Calculations on GaAl7P2As6 [Pm] (+2% biaxial strain in the (100) plane) with DFT (r2SCAN) yield a calculated E_gap of 1.58 eV.
Calculations on rhombohedral RuAlO3 [R-3, no. 148] with DFT (r2SCAN) yield a formation energy from the elements of -2.09 eV/atom.